DFT results

AgCuSSiTe3Zn (P1, triclinic) (+0.8% biaxial strain parallel to (001)) was studied in MACE-MPA-0 (machine-learned potential), where its strain energy per atom equals 0.497 meV/atom and its mean biaxial stress (tension positive) equals 0.370 GPa.

Within DFT (r2SCAN), 2H-Ag (+2% biaxial strain parallel to (11-20)) is found to have a calculated VBM–CBM gap of 0.00 eV. In experiments on unstrained Ag (phase not stated), the band gap is 0 eV (a metal, no gap).

B7P2As3Sb2 (R3m) (+2.4% biaxial strain in the (11-20) plane) was studied in DFT (r2SCAN) (remark: doubtful: two programs disagree under PBEsol), where its strain energy per atom equals 16.99 meV/atom.

Within DFT (r2SCAN), CaIrGaSi (R3m) (on the lattice of CaIrGaAl) is found to have an ab-plane electron-phonon resistivity at 300 K of 21.55 μΩ-cm, a phonon-limited resistivity along the c axis at 300 K of 51.44 μΩ-cm, an electron-phonon interaction constant lambda of 0.623 and an electron MFP at 300 K of 5.572 nm.

Within MACE-MPA-0 (machine-learned potential), LaPt2Zn2 (P4/mmm, tetragonal) is found to have a cell volume per atom of 19.9 Å^3/atom.

MgNiRuZr (F-43m, cubic) was studied in MACE-MPA-0 (machine-learned potential), where its VRH shear modulus G equals 51.58 GPa, its E_Hill equals 137.1 GPa, its elastic tensor component C11 equals 179.6 GPa, its elastic tensor component C12 equals 110.3 GPa, its elastic tensor component C44 equals 67.38 GPa and its ν (Hill average) equals 0.329.

In2PbSn (I-4m2, tetragonal) (-2% uniaxial strain parallel to [010]) was studied in PBEsol+D3(BJ), where its calculated VBM–CBM gap equals 0.00 eV.

Within DFT-PBEsol, LiRbS2Zn (C2/c, monoclinic) (remark: without LO-TO splitting) is found to have a highest optical phonon frequency at Γ of 373 cm-1.